First-principles data

We ran r²SCAN on In2Pt3 (R-3m, no. 166) and found that its density is 14.31 g/cm³, its energy above competing phases is 11 meV/atom, its cohesive energy is 4.94 eV/atom and its states at Fermi level is 0.29 per eV per atom.

We ran r²SCAN on Ge2IrMnSr2 (P-4m2, no. 115) and found that its density is 6.27 g/cm³, its energy above competing phases is 68 meV/atom, its cohesive energy is 4.19 eV/atom and its states at Fermi level is 0.30 per eV per atom.

We ran r²SCAN+D4 on CSeTeTh2 (P3m1, no. 156) and found that its density is 7.92 g/cm³.

When B2CCeNi2 (I4/mmm, no. 139) is calculated with r²SCAN, the density is 7.25 g/cm³, the energy above competing phases is -35 meV/atom, the cohesive energy is 6.06 eV/atom and the states at Fermi level is 0.65 per eV per atom.

When ErGe3Ni (Cmmm, no. 65) is calculated with r²SCAN, the density is 8.39 g/cm³, the energy above competing phases is -9 meV/atom and the states at Fermi level is 0.24 per eV per atom.

We ran r²SCAN on BLiS4Si (I-4, no. 82) and found that its density is 2.31 g/cm³, its energy above competing phases is 13 meV/atom and its cohesive energy is 4.31 eV/atom.

We ran r²SCAN+rVV10 on BiHf2 (C2/m, no. 12) and found that its density is 12.68 g/cm³, its energy above competing phases is 43 meV/atom, its cohesive energy is 5.50 eV/atom and its states at Fermi level is 0.56 per eV per atom.

We ran r²SCAN+rVV10 on S3SiSn (C2/c, no. 15) and found that its density is 3.46 g/cm³ and its cohesive energy is 4.05 eV/atom.